MnPdO4 (Cmmm) / DFT (r2SCAN) / largest site-resolved magnetic moment 2.40 Bohr magnetons / magnetisation μ_0M 0.00 T / magnetic energy difference ΔE = E_other − E_FM (lowest-energy other order) -23 meV per magnetic atom
orthorhombic Sc2MgN (#63) / DFT (r2SCAN) (remark: the magnetic order is undecided) / largest site-resolved magnetic moment 0.10 Bohr magnetons / magnetisation μ_0M 0.08 T / magnitude of the spin polarization at the Fermi level 17 % / magnetic energy difference ΔE = E_other − E_FM (lowest-energy other order) 2 meV per magnetic atom
LaMoO4 (C2/c) / r2SCANh / largest site-resolved magnetic moment 0.45 Bohr magnetons / magnetisation μ_0M 0.00 T / magnetic energy difference ΔE = E_other − E_FM (lowest-energy other order) -4 meV per magnetic atom
triclinic Sr2Cu(SeO3)3 (#2) / r2SCAN+U / largest site-resolved magnetic moment 0.68 Bohr magnetons / magnetisation μ_0M 0.00 T / magnetic energy difference ΔE = E_other − E_FM (lowest-energy other order) -5 meV per magnetic atom
NiRh2 (Immm) / DFT (r2SCAN) / largest site-resolved magnetic moment 0.82 Bohr magnetons / magnetisation μ_0M 0.51 T / magnitude of the spin polarization at the Fermi level 21 % / magnetic energy difference ΔE = E_other − E_FM (lowest-energy other order) 6 meV per magnetic atom
cubic GdPb3 (#221) / r2SCAN+rVV10 / largest site-resolved magnetic moment 7.18 Bohr magnetons / magnetisation μ_0M 0.00 T / magnitude of the spin polarization at the Fermi level 0.00 % / magnetic energy difference ΔE = E_other − E_FM (lowest-energy other order) -19 meV per magnetic atom
orthorhombic NiFeO(PO4) (#62) / r2SCAN+U / largest site-resolved magnetic moment 3.90 Bohr magnetons / magnetisation μ_0M 0.00 T / magnetic energy difference ΔE = E_other − E_FM (lowest-energy other order) -69 meV per magnetic atom
tetragonal Nd2EuS4 (#122) / r2SCAN+rVV10 (remark: 4f moments left out; the magnetic order is undecided) / largest site-resolved magnetic moment 6.74 Bohr magnetons / magnetisation μ_0M 0.51 T / magnetic energy difference ΔE = E_other − E_FM (lowest-energy other order) 0.0 meV per magnetic atom
Ti5Ir (Cmmm) / r2SCAN+D4 / largest site-resolved magnetic moment 0.99 Bohr magnetons / magnetisation μ_0M 0.00 T / magnitude of the spin polarization at the Fermi level 0.00 % / magnetic energy difference ΔE = E_other − E_FM (lowest-energy other order) -21 meV per magnetic atom
triclinic Y2V2O7 (#2) / r2SCAN+U (remark: the magnetic order is undecided) / largest site-resolved magnetic moment 1.29 Bohr magnetons / magnetisation μ_0M 0.15 T
HoFeRu (Imma) / DFT (r2SCAN) (remark: 4f moments left out) / largest site-resolved magnetic moment 2.81 Bohr magnetons / magnetisation μ_0M 0.63 T / magnitude of the spin polarization at the Fermi level 9 % / magnetic energy difference ΔE = E_other − E_FM (lowest-energy other order) 13 meV per magnetic atom
half-Heusler MnNiSb (#216) / DFT (r2SCAN) / largest site-resolved magnetic moment 3.89 Bohr magnetons / magnetisation μ_0M 0.93 T / magnitude of the spin polarization at the Fermi level 55 % / magnetic energy difference ΔE = E_other − E_FM (lowest-energy other order) 161 meV per magnetic atom [measured: ordered moment = 3.85 μB (half-Heusler, for Mn, spin moment only, XMCD sum rules), saturation magnetisation = 0.842 T (C1_b half-Heusler)]